First-principles data

Formula; Symmetry; System; Functional; Remark; Magnetization M [Bohr magnetons per atom]
CdCuO2; I-42d; -; PBEsol; -; 0.23
Cs2RbCoO6; Fm-3m; -; LDA; doubtful: the run may have ended in a false, metastable or unconverged electronic or spin state; 0.13
Mn3B7O13Br; F-43c; spins up-up-down; PBEsol; -; 0.21
Mo3Fe; Pm-3n; -; HSE06; -; 0.73
WCo2; Fd-3m; -; r²SCAN; -; 1.29
LiMgFeO3; Imm2; -; r2SCAN-L; -; 0.00
Ce2CuRuSi2; P-4m2; -; r²SCAN; doubtful: the cell isn't fully relaxed; 0.45
Ba6Cr3O14; P3; -; PBEsol; -; 0.09
Co3Si2; P4/mmm; -; PBEsol; -; 0.46
RuGaCl6; R-3; -; HSE06; -; 0.12
NpOSe; P4/nmm; +2.4% strain applied along the [100] axis; PBEsol; -; 1.00
VSn3Se8; P-3m1; -; r2SCAN+D3(BJ); -; 0.12
BaFeSO6; P312; -; PBEsol; -; 0.22
Co3Zn; R-3m; -; PBEsol; -; 1.10
AcFeO6Cl; P312; -; rSCAN; -; 0.22
MnGe2O5; P-1; -; SCAN; not the ground state; 0.62
VGaO3; P63/mmc; -; v2-sregTM; -; 0.40
Sc3Mn2Pd; P4/mmm; constrained to the Ti3Mn2Pd lattice; OFR2; -; 0.41
Gd2Ag2In; P4/mbm; constrained to the Gd2Ni2In lattice; r²SCAN; -; 3.01
V2Sn3S6Se4; P3m1; -; SCAN+rVV10; -; 0.14
Ni2Pt7; Fmmm; -; SCAN+rVV10; -; 0.40
Mn2Cl2BrI; Cm; parallel spins; B3PW91; -; 1.67
Cr2PdTe6; P-31m; -; PBEsol+SOC; -; 0.57
MgNiSn2O6; R3; spins alternating (10-10) planes; r2SCAN50; -; 0.00